Computed values

crystal	symmetry	theory	mean distance between the Y site and its first-shell neighbors [Å]
monoclinic Y3AlGeO8	Cm, #8	r2SCAN meta-GGA	2.199